Relaxed structures from a DFT study of Ni on Si's site at the 90° Shockley partial in Si (Fd-3m)

They can include metastable forms and reference structures, such as a clean host or a free molecule. Learned potentials proposed many of the starting structures, and made any amorphous part.

The defect in the dipole's cell (NiSi575, charge -2), relaxed in r2SCAN:
576
Lattice="18.8433 -18.9121 -0.0004 21.0148 18.9121 -0.0003 0 0 15.3992" pbc="T T T"
Si 16.429 -13.022 0.025
Si 23.083 -12.994 0.041
Si 18.648 -12.225 0.026
Si 25.256 -12.157 0.04
Si 11.927 -9.871 0.021
Si 7.478 -6.662 0.043
Si 9.709 -5.792 0.04
Si 35.419 0.332 0.001
Si 35.29 2.715 0.033
Si 30.721 3.339 0.036
Si 32.93 6.639 0.028
Si 26.259 9.049 0.002
Si 28.499 9.851 0.029
Si 15.158 12.178 0.04
Si 21.754 12.208 0.028
Si 17.334 12.999 0.029
Si 23.97 12.995 0.038
Si 21.003 -16.157 0.082
Si 16.502 -15.39 0.053
Si 9.7 -3.375 0.061
Si 5.067 -2.751 0.095
Si 31.749 -2.734 0.125
Si 37.78 -0.41 0.066
Si 8.651 2.898 0.126
Si 4.337 3.565 0.091
Si 30.699 5.765 0.057
Si 17.231 15.349 0.066
Si 23.87 15.355 0.072
Si 19.401 16.163 0.06
Si 4.736 -0.395 0.244
Si 2.476 0.398 0.164
Si 31.088 -0.457 0.534
Si 9.097 0.619 0.524
Si 11.366 0.63 1.425
Si 28.952 -0.647 1.592
Si 15.75 -0.398 1.703
Si 26.402 -3.619 1.848
Si 13.153 -3.478 1.824
Si 19.9 -3.547 1.847
Si 28.6 -2.931 1.847
Si 15.454 -2.745 1.827
Si 22.133 -2.741 1.848
Si 22.38 -0.388 1.81
Si 18.013 0.391 1.773
Si 24.619 0.408 1.784
Si 18.29 2.741 1.83
Si 11.779 2.912 1.788
Si 20.528 3.543 1.846
Si 13.994 3.599 1.812
Si 15.305 -12.225 1.948
Si 15.291 -9.852 1.919
Si 21.938 -9.859 1.921
Si 28.523 -9.793 1.879
Si 17.522 -9.065 1.914
Si 24.133 -9.053 1.918
Si 10.814 -9.036 1.948
Si 30.738 -6.782 1.883
Si 17.56 -6.701 1.879
Si 24.152 -6.713 1.886
Si 13.087 -5.86 1.876
Si 19.791 -5.907 1.878
Si 26.352 -5.947 1.871
Si 24.965 2.751 1.859
Si 27.266 3.488 1.861
Si 14.055 5.938 1.853
Si 20.636 5.902 1.877
Si 27.335 5.865 1.905
Si 16.261 6.706 1.875
Si 22.87 6.693 1.887
Si 9.688 6.803 1.869
Si 16.28 9.051 1.912
Si 22.903 9.057 1.918
Si 11.907 9.815 1.882
Si 25.135 9.843 1.93
Si 18.479 9.851 1.915
Si 18.437 12.205 1.945
Si 17.663 -16.16 1.979
Si 19.867 -15.367 1.992
Si 13.08 -13.037 1.954
Si 19.772 -13.01 1.956
Si 21.971 -12.213 1.957
Si 10.83 -6.629 1.952
Si 6.322 -5.89 1.972
Si 32.904 -5.944 1.961
Si 32.822 -3.602 2.008
Si 6.249 -3.517 2.005
Si 34.965 -2.753 1.996
Si 8.471 -2.651 2.02
Si 1.348 -0.406 2.046
Si 38.915 0.384 1.996
Si 31.93 2.653 2.019
Si 5.441 2.768 2.024
Si 34.153 3.5 1.977
Si 7.569 3.662 2.037
Si 7.51 5.993 1.971
Si 29.594 6.631 1.962
Si 29.606 9.031 1.962
Si 25.11 12.214 1.957
Si 20.633 13.005 1.952
Si 20.524 15.364 1.982
Si 22.723 16.151 1.996
Si 34.52 -0.415 2.082
Si 5.815 0.421 2.186
Si 8.093 -0.312 2.381
Si 32.241 0.316 2.387
Si 12.381 -0.304 3.423
Si 27.999 0.305 3.542
Si 14.675 0.405 3.604
Si 12.03 -2.647 3.74
Si 19.074 -0.403 3.717
Si 25.721 -0.4 3.67
Si 21.323 0.405 3.738
Si 15 2.751 3.731
Si 10.776 3.762 3.739
Si 18.636 -9.85 3.844
Si 25.226 -9.827 3.847
Si 14.168 -9.057 3.841
Si 20.851 -9.056 3.842
Si 27.423 -9.049 3.808
Si 14.2 -6.675 3.806
Si 20.884 -6.697 3.809
Si 27.426 -6.73 3.798
Si 29.646 -6.049 3.802
Si 16.454 -5.908 3.8
Si 23.098 -5.893 3.808
Si 29.642 -3.745 3.78
Si 16.554 -3.544 3.761
Si 23.198 -3.536 3.779
Si 18.815 -2.756 3.769
Si 25.416 -2.748 3.765
Si 28.387 2.653 3.778
Si 21.608 2.756 3.775
Si 17.224 3.536 3.758
Si 23.869 3.547 3.786
Si 17.327 5.894 3.794
Si 23.972 5.909 3.815
Si 10.782 6.067 3.782
Si 13.002 6.745 3.785
Si 19.544 6.693 3.805
Si 26.226 6.678 3.829
Si 13.004 9.065 3.807
Si 19.575 9.051 3.834
Si 15.198 9.85 3.838
Si 21.79 9.847 3.844
Si 20.999 -16.157 3.921
Si 16.542 -15.361 3.908
Si 16.449 -13 3.877
Si 23.081 -12.997 3.888
Si 18.665 -12.211 3.877
Si 25.254 -12.161 3.889
Si 11.929 -9.861 3.872
Si 7.477 -6.654 3.897
Si 9.71 -5.791 3.889
Si 9.701 -3.374 3.91
Si 5.069 -2.749 3.936
Si 35.342 2.753 3.909
Si 30.725 3.374 3.92
Si 4.334 3.563 3.935
Si 30.71 5.789 3.898
Si 32.945 6.65 3.881
Si 26.257 9.057 3.856
Si 28.496 9.861 3.883
Si 15.16 12.188 3.876
Si 21.756 12.209 3.869
Si 17.339 13.005 3.873
Si 23.971 12.996 3.883
Si 17.234 15.359 3.907
Si 23.873 15.358 3.913
Si 19.412 16.161 3.916
Si 31.768 -2.865 3.977
Si 37.914 -0.395 3.971
Si 2.464 0.396 3.972
Si 35.643 0.393 3.974
Si 8.65 2.898 3.975
Si 4.728 -0.394 4.068
Si 31.323 -0.591 4.426
Si 9.097 0.62 4.373
Si 11.364 0.63 5.276
Si 29.067 -0.61 5.371
Si 15.746 -0.397 5.559
Si 18.008 0.393 5.636
Si 24.68 0.4 5.622
Si 11.778 2.913 5.639
Si 28.524 -9.794 5.731
Si 30.742 -6.78 5.735
Si 17.563 -6.696 5.731
Si 24.171 -6.694 5.737
Si 13.088 -5.858 5.726
Si 19.796 -5.904 5.731
Si 26.376 -5.922 5.721
Si 26.439 -3.584 5.695
Si 13.152 -3.476 5.675
Si 19.905 -3.544 5.7
Si 28.654 -2.897 5.688
Si 15.453 -2.744 5.679
Si 22.14 -2.739 5.703
Si 22.418 -0.388 5.654
Si 18.287 2.743 5.684
Si 24.979 2.748 5.704
Si 20.525 3.544 5.702
Si 27.282 3.481 5.713
Si 13.992 3.6 5.664
Si 14.054 5.94 5.707
Si 20.634 5.903 5.729
Si 27.341 5.861 5.75
Si 16.262 6.706 5.722
Si 22.867 6.697 5.742
Si 9.687 6.802 5.72
Si 11.907 9.816 5.733
Si 17.699 -16.143 5.835
Si 19.894 -15.351 5.843
Si 13.09 -13.022 5.812
Si 19.789 -12.995 5.807
Si 15.318 -12.216 5.801
Si 21.986 -12.2 5.808
Si 15.296 -9.845 5.771
Si 21.951 -9.845 5.771
Si 17.528 -9.059 5.765
Si 10.817 -9.031 5.8
Si 24.146 -9.037 5.768
Si 10.83 -6.625 5.803
Si 32.921 -5.97 5.818
Si 6.319 -5.882 5.822
Si 34.993 -2.761 5.848
Si 34.181 3.518 5.836
Si 7.508 5.993 5.821
Si 29.601 6.628 5.814
Si 29.61 9.033 5.808
Si 16.283 9.051 5.755
Si 22.9 9.061 5.768
Si 18.483 9.849 5.76
Si 25.132 9.846 5.783
Si 18.447 12.203 5.786
Si 25.108 12.218 5.807
Si 20.645 12.998 5.799
Si 20.544 15.354 5.827
Si 22.74 16.149 5.844
Si 32.856 -3.637 5.883
Si 6.246 -3.511 5.854
Si 8.469 -2.649 5.869
Si 1.433 -0.4 5.902
Si 39.052 0.412 5.86
Si 31.962 2.649 5.879
Si 5.436 2.768 5.872
Si 7.565 3.661 5.886
Si 34.627 -0.41 5.958
Si 5.8 0.419 6.026
Si 8.083 -0.311 6.224
Si 32.349 0.314 6.282
Si 12.373 -0.305 7.273
Si 28.101 0.312 7.387
Si 25.794 -0.393 7.515
Si 14.666 0.405 7.454
Si 29.667 -3.726 7.636
Si 16.558 -3.541 7.611
Si 23.22 -3.526 7.629
Si 18.82 -2.752 7.621
Si 25.446 -2.735 7.618
Si 12.027 -2.648 7.59
Si 19.098 -0.401 7.567
Si 21.361 0.402 7.59
Si 14.998 2.75 7.581
Si 28.416 2.662 7.631
Si 21.618 2.755 7.624
Si 17.22 3.541 7.609
Si 23.882 3.539 7.637
Si 10.773 3.762 7.59
Si 17.324 5.899 7.646
Si 10.781 6.068 7.634
Si 12.999 6.751 7.637
Si 16.465 -12.986 7.73
Si 23.086 -12.99 7.741
Si 18.678 -12.2 7.728
Si 25.259 -12.154 7.74
Si 11.934 -9.853 7.724
Si 18.646 -9.841 7.695
Si 25.233 -9.819 7.698
Si 14.173 -9.051 7.693
Si 20.861 -9.047 7.693
Si 27.43 -9.039 7.659
Si 7.474 -6.653 7.742
Si 14.202 -6.67 7.657
Si 20.896 -6.688 7.66
Si 27.438 -6.718 7.65
Si 29.657 -6.033 7.653
Si 16.457 -5.904 7.651
Si 23.111 -5.883 7.659
Si 9.707 -5.789 7.74
Si 30.724 5.795 7.75
Si 23.976 5.904 7.664
Si 19.542 6.693 7.654
Si 26.231 6.669 7.68
Si 32.957 6.66 7.739
Si 19.576 9.049 7.681
Si 13.003 9.074 7.663
Si 26.258 9.053 7.704
Si 15.205 9.836 7.688
Si 21.79 9.847 7.696
Si 28.495 9.862 7.729
Si 15.181 12.168 7.73
Si 21.758 12.207 7.723
Si 17.358 12.991 7.717
Si 23.973 12.996 7.736
Si 17.268 15.34 7.749
Si 21.009 -16.151 7.779
Si 16.569 -15.345 7.759
Si 9.697 -3.372 7.76
Si 31.806 -2.883 7.842
Si 5.071 -2.747 7.791
Si 38.026 -0.392 7.79
Si 2.495 0.404 7.844
Si 35.808 0.422 7.774
Si 35.378 2.765 7.761
Si 8.646 2.9 7.825
Si 30.753 3.38 7.778
Si 4.341 3.568 7.789
Si 23.876 15.357 7.768
Si 19.441 16.155 7.756
Si 4.747 -0.39 7.933
Si 9.085 0.619 8.223
Si 31.402 -0.609 8.319
Si 11.355 0.628 9.125
Si 29.146 -0.587 9.258
Si 15.745 -0.397 9.402
Si 13.151 -3.476 9.524
Si 19.916 -3.539 9.548
Si 28.684 -2.867 9.545
Si 15.451 -2.743 9.527
Si 22.467 -0.388 9.506
Si 18.007 0.394 9.474
Si 24.755 0.391 9.489
Si 18.288 2.744 9.53
Si 11.774 2.91 9.489
Si 20.527 3.546 9.548
Si 13.989 3.598 9.513
Si 15.303 -9.837 9.622
Si 21.956 -9.841 9.623
Si 28.529 -9.783 9.583
Si 17.533 -9.053 9.616
Si 24.152 -9.029 9.62
Si 30.749 -6.751 9.596
Si 17.569 -6.691 9.58
Si 24.183 -6.684 9.589
Si 13.087 -5.857 9.577
Si 19.802 -5.898 9.58
Si 26.389 -5.906 9.573
Si 26.466 -3.568 9.55
Si 22.156 -2.734 9.551
Si 24.997 2.743 9.555
Si 27.299 3.466 9.575
Si 14.053 5.937 9.555
Si 20.634 5.905 9.578
Si 27.348 5.851 9.6
Si 16.259 6.707 9.576
Si 22.869 6.695 9.59
Si 9.69 6.81 9.571
Si 16.281 9.052 9.614
Si 22.901 9.059 9.619
Si 11.908 9.838 9.588
Si 18.485 9.84 9.61
Si 25.134 9.843 9.633
Si 18.452 12.188 9.636
Si 17.698 -16.144 9.695
Si 19.894 -15.35 9.699
Si 13.108 -13.015 9.665
Si 19.79 -12.993 9.661
Si 15.329 -12.206 9.652
Si 21.987 -12.196 9.66
Si 10.816 -9.028 9.65
Si 10.829 -6.624 9.653
Si 32.943 -5.979 9.664
Si 6.32 -5.886 9.674
Si 32.897 -3.655 9.742
Si 6.245 -3.514 9.708
Si 35.03 -2.768 9.671
Si 8.467 -2.649 9.722
Si 34.82 -0.396 9.699
Si 39.058 0.41 9.733
Si 31.997 2.671 9.73
Si 5.439 2.771 9.727
Si 34.206 3.527 9.69
Si 7.568 3.665 9.739
Si 7.512 5.998 9.673
Si 29.6 6.636 9.659
Si 29.609 9.036 9.652
Si 25.108 12.215 9.659
Si 20.646 12.996 9.652
Si 20.546 15.352 9.683
Si 22.741 16.149 9.698
Si 1.437 -0.399 9.764
Si 5.803 0.422 9.893
Si 32.627 0.37 10.015
Si 8.083 -0.311 10.083
Si 12.374 -0.305 11.121
Si 14.669 0.405 11.301
Si 12.027 -2.648 11.441
Si 19.089 -0.401 11.402
Si 25.88 -0.398 11.395
Si 28.247 0.275 11.351
Si 21.347 0.402 11.414
Si 14.999 2.749 11.429
Si 10.774 3.761 11.44
Si 18.642 -9.846 11.546
Si 25.246 -9.803 11.548
Si 14.17 -9.054 11.543
Si 20.857 -9.048 11.543
Si 27.444 -9.009 11.509
Si 14.201 -6.672 11.506
Si 20.897 -6.689 11.509
Si 27.469 -6.677 11.503
Si 16.455 -5.906 11.499
Si 23.113 -5.881 11.509
Si 29.685 -5.941 11.509
Si 29.727 -3.605 11.516
Si 16.557 -3.542 11.458
Si 23.23 -3.523 11.478
Si 18.818 -2.753 11.464
Si 25.459 -2.731 11.473
Si 28.446 2.647 11.488
Si 21.618 2.755 11.468
Si 17.222 3.539 11.457
Si 23.883 3.538 11.48
Si 17.325 5.897 11.496
Si 23.978 5.903 11.511
Si 10.782 6.067 11.482
Si 13 6.747 11.484
Si 19.543 6.695 11.506
Si 26.235 6.665 11.528
Si 13.003 9.069 11.507
Si 19.574 9.053 11.538
Si 15.2 9.845 11.547
Si 21.79 9.847 11.547
Si 21.007 -16.152 11.634
Si 16.547 -15.36 11.615
Si 16.454 -12.999 11.585
Si 23.09 -12.985 11.592
Si 18.669 -12.207 11.581
Si 25.264 -12.143 11.591
Si 11.932 -9.857 11.572
Si 7.476 -6.659 11.594
Si 9.707 -5.791 11.591
Si 9.697 -3.374 11.611
Si 5.068 -2.749 11.645
Si 35.355 2.736 11.633
Si 30.759 3.386 11.636
Si 4.341 3.571 11.642
Si 30.721 5.791 11.579
Si 32.948 6.658 11.582
Si 26.259 9.048 11.553
Si 28.498 9.854 11.581
Si 15.168 12.18 11.599
Si 21.756 12.207 11.577
Si 17.357 12.974 11.562
Si 23.971 12.996 11.588
Si 17.264 15.313 11.588
Si 23.872 15.357 11.624
Si 19.431 16.15 11.612
Si 31.892 -2.757 11.66
Si 38.01 -0.4 11.661
Si 2.476 0.4 11.717
Si 35.783 0.383 11.659
Si 8.648 2.898 11.676
Si 4.735 -0.393 11.794
Si 9.091 0.619 12.076
Si 32.225 -0.445 12.188
Si 11.361 0.629 12.976
Si 15.748 -0.398 13.25
Si 22.425 -0.39 13.33
Si 18.012 0.392 13.319
Si 24.69 0.391 13.292
Si 11.778 2.911 13.338
Si 28.524 -9.79 13.429
Si 30.735 -6.77 13.431
Si 17.559 -6.702 13.428
Si 24.181 -6.686 13.437
Si 13.087 -5.859 13.426
Si 19.792 -5.907 13.427
Si 26.385 -5.9 13.424
Si 26.471 -3.562 13.406
Si 13.152 -3.477 13.373
Si 19.906 -3.546 13.392
Si 28.676 -2.821 13.433
Si 15.453 -2.744 13.376
Si 22.142 -2.74 13.392
Si 29.213 -0.537 13.36
Si 34.456 -0.549 13.352
Si 18.289 2.742 13.379
Si 24.989 2.738 13.398
Si 20.528 3.544 13.394
Si 27.294 3.46 13.415
Si 13.992 3.598 13.362
Si 27.349 5.844 13.447
Si 14.055 5.938 13.403
Si 20.636 5.904 13.427
Si 16.261 6.706 13.426
Si 22.87 6.694 13.438
Si 9.687 6.805 13.418
Si 11.903 9.825 13.427
Si 17.685 -16.154 13.546
Si 13.061 -13.071 13.504
Si 19.784 -13 13.511
Si 15.287 -12.239 13.498
Si 21.982 -12.2 13.51
Si 15.286 -9.862 13.47
Si 21.953 -9.845 13.472
Si 17.518 -9.068 13.464
Si 10.815 -9.034 13.5
Si 24.149 -9.031 13.468
Si 10.829 -6.628 13.503
Si 32.905 -5.956 13.531
Si 6.32 -5.888 13.524
Si 35.011 -2.827 13.508
Si 34.084 3.453 13.522
Si 7.51 5.994 13.521
Si 29.607 6.615 13.51
Si 29.611 9.02 13.504
Si 16.281 9.05 13.465
Si 22.902 9.058 13.469
Si 25.134 9.843 13.48
Si 18.48 9.851 13.467
Si 18.441 12.204 13.499
Si 25.108 12.214 13.509
Si 20.64 12.998 13.507
Si 20.531 15.353 13.54
Si 19.883 -15.357 13.55
Si 32.839 -3.623 13.606
Si 6.246 -3.516 13.558
Si 8.468 -2.65 13.572
Si 1.4 -0.404 13.638
Si 39 0.396 13.617
Si 31.881 2.484 13.562
Si 5.439 2.768 13.577
Si 7.567 3.662 13.588
Si 22.728 16.148 13.554
Si 5.804 0.42 13.744
Si 8.085 -0.312 13.933
Ni 31.161 0.379 13.867
Si 12.38 -0.305 14.971
Si 27.911 0.299 15.151
Si 14.674 0.405 15.15
Si 27.436 -6.718 15.349
Si 16.453 -5.909 15.348
Si 29.668 -3.723 15.348
Si 16.556 -3.544 15.307
Si 23.197 -3.542 15.324
Si 18.818 -2.755 15.313
Si 25.411 -2.748 15.317
Si 12.029 -2.648 15.29
Si 19.088 -0.403 15.252
Si 25.66 -0.398 15.25
Si 21.345 0.402 15.263
Si 15.001 2.749 15.279
Si 21.615 2.754 15.317
Si 17.224 3.538 15.307
Si 23.878 3.538 15.324
Si 10.776 3.762 15.288
Si 17.327 5.895 15.345
Si 10.782 6.068 15.33
Si 13 6.748 15.332
Si 18.629 -9.861 15.392
Si 25.231 -9.822 15.397
Si 14.164 -9.061 15.39
Si 20.844 -9.063 15.39
Si 27.427 -9.039 15.357
Si 14.199 -6.677 15.355
Si 20.881 -6.703 15.357
Si 29.654 -6.029 15.354
Si 23.094 -5.897 15.355
Si 28.382 2.633 15.353
Si 23.978 5.902 15.358
Si 19.543 6.694 15.355
Si 26.234 6.668 15.371
Si 13 9.069 15.353
Si 19.574 9.053 15.387
Si 15.197 9.844 15.393
Si 21.789 9.847 15.397
